DFT results

DFT-r2SCAN run on half-Heusler ScPtSb (F-43m), temperature: 300 finished: phonon thermal conductivity κph in the direction where it is highest, from the Boltzmann equation with r2SCAN at 300 K = 12.10 W m-1 K-1, direction-averaged phonon thermal conductivity of the isotopically pure crystal at 300 K from the Boltzmann transport equation with r2SCAN = 12.17 W m-1 K-1, Γ_4ph/Γ_total of heat-carrying phonons at 300 K (r2SCAN, BTE) = 4.4 %, cutoff MFP giving half of the total lattice thermal conductivity at 300 K by the BTE with the r2SCAN meta-GGA = 83.2 nm, aa component of the lattice thermal conductivity tensor at 300 K (BTE with r2SCAN force constants) = 12.10 W m-1 K-1, lattice thermal conductivity along the b axis at 300 K (BTE, r2SCAN) = 12.10 W m-1 K-1
r2SCAN+rVV10 run on CdAl4Sb4S (I-4) finished: D_calc = 4.41 g cm⁻³, ΔE vs. competing phases = 78 meV per atom, E_coh = 3.36 eV atom⁻¹
r2SCAN's bands fitted to HSE06's (with spin-orbit coupling) run on Sc4C3 (I-43d) finished: band-gap energy of the bands employed, from HSE06 with spin-orbit coupling (SOC) = 0.97 eV
DD-RSH-CAM with spin-orbit coupling run on ordered In0.5Ga1.5O3 (Cm) finished: calculated DD-RSH-CAM direct–fundamental gap difference Eg,dir − Eg = 0.31 eV
r2SCAN's bands fitted to HSE06's (with spin-orbit coupling) run on Ag2CdGeTe4 (Pc), temperature: 600, bands: hse06, carriers: holes, doping: 19 finished: band-gap energy of the bands employed, from HSE06 with spin-orbit coupling (SOC) = 0.73 eV
G0W0 with spin-orbit coupling run on InGeTe3 (P-31m) finished: calculated electronic band gap = 0.92 eV
DFT-r2SCAN run on Ta2NbC3 (Immm) finished: D_calc = 12.17 g cm⁻³, ΔE vs. competing phases = 13 meV per atom, E_coh = 8.21 eV atom⁻¹, DOS at the Fermi level = 0.31 per eV per atom
Boltzmann equation in the hybrid HSE06 run on Ba2Sc2O5 (Pbam) finished: fractional contribution of the wave-like channel to κph at T = 300 K (BTE, HSE06 force constants) = 12.64 %, lattice thermal conductivity anisotropy ratio κ_max/κ_min at 300 K (BTE, HSE06) = 1.24, HSE06 Boltzmann-transport lattice thermal conductivity κl along the poorest-conducting direction at 300 K = 3.44 W m-1 K-1, mean phonon Γ/ω (HSE06, 300 K) = 2.8 %, direction-averaged lattice thermal conductivity κ_lat at 300 K from the HSE06 phonon BTE = 3.75 W m-1 K-1
r2SCANh run on monoclinic hafnium molybdate (C2/c) finished: magnetic moment = 0.00 Bohr magnetons per atom
DFT-r2SCAN run on Y3NiGe3 (C2/m) finished: D_calc = 6.25 g cm⁻³, ΔE vs. competing phases = 6 meV per atom, E_coh = 5.01 eV atom⁻¹, DOS at the Fermi level = 0.50 per eV per atom
Boltzmann equation in r2SCAN, with Y's mass set to 45 run on YNbNi2Sn2 (R3m), temperature: 300, mass of: Y, mass: 45.0 finished: share of κ_lat due to interband phonon tunnelling at 300 K (r2SCAN, Boltzmann equation, mass substitution on one element) = 1.23 %, Γ_4ph/Γ_total of heat-carrying phonons at 300 K (r2SCAN, BTE, mass of one element changed) = 2.9 %, mean free path Λ50 at which the normalized cumulative κ_lat reaches 0.5 (r²SCAN BTE, one element's mass modified, T = 300 K) = 55.6 nm, lattice thermal conductivity along the a axis at 300 K from the Boltzmann transport equation in r2SCAN with the atomic mass of one element changed = 8.95 W m-1 K-1, b-axis lattice thermal conductivity at 300 K (BTE, r2SCAN) with the atomic mass of one element changed = 8.95 W m-1 K-1, c-axis lattice thermal conductivity at 300 K from the Boltzmann transport equation in r2SCAN with the atomic mass of one element altered = 6.60 W m-1 K-1
DFT-r2SCAN run on Y12Cu5Sn (Immm) finished: magnetic moment = 0.00 Bohr magnetons per atom
phonons at Γ and the response to a field (r2SCAN) run on ordered Mg0.125Cd0.875O (P3m1) finished: ε_static as supplied to AMSET = 10.5, effective polar optical phonon energy = 56 meV
DFT-HSE06 run on Ag2CdGeTe2S2 (C2) finished: calculated direct band gap = 1.05 eV
DFT-r2SCAN run on Sc4PtGe3 (Pmm2) finished: imaginary part of the interband dielectric function averaged over 800–2500 nm = 33.2, average C_abs/V of a small sphere in water (λ = 700–1350 nm) = 5.8 μm² per μm³, average C_abs/V of a small sphere in water (λ = 400–700 nm) = 16.6 μm² per μm³
DFT-r2SCAN run on Li3Ni4CoO8 (C2/m) (remark: the magnetic order is undecided) finished: maximum on-site magnetic moment = 1.59 Bohr magnetons, μ0M = 0.17 T, absolute DOS spin polarization at EF = 100 %, FM stabilisation energy against the most favourable competing order = -63 meV per magnetic atom
DFT-r2SCAN run on kesterite Cu2BeSnSe4, temperature: 600, carriers: electrons, doping: 19 finished: longitudinal (P-wave) modulus fed into AMSET = 110 GPa
DFT-r2SCAN run on ScNbGe (I4/mmm) (remark: the magnetic order is undecided) finished: maximum on-site magnetic moment = 0.18 Bohr magnetons, μ0M = 0.00 T, absolute DOS spin polarization at EF = 0.00 %, FM stabilisation energy against the most favourable competing order = -4 meV per magnetic atom
r2SCAN+rVV10 run on Ag2HgSiSe2S2 (Pmn21) finished: calculated electronic band gap = 0.49 eV
r2SCAN+DMFT at 600 K with no U on the anions, paramagnetic, at long wavelengths run on Nd4Ni3MnO12 (P-1) finished: zero-frequency electronic refractive index n(0) within DMFT = 2.89
DFT-r2SCAN run on Mg8Ga (I4/mmm) finished: heat of formation = -0.02 eV atom⁻¹
DFT-r2SCAN run on Bi2FeO6 (P42/mnm) finished: cell volume per atom = 13.0 A^3/atom
DFT-r2SCAN run on Hf5ZrN5 (C2/m) finished: bulk elastic modulus = 247 GPa
PBEsol, with the gap widened to HSE06's run on CuGa3P2Se2 (Fmm2), carriers: electrons finished: optical dielectric constant ε∞ with the gap opened to match HSE06 = 9.4, static dielectric constant with the band gap corrected to the HSE06 value = 12.2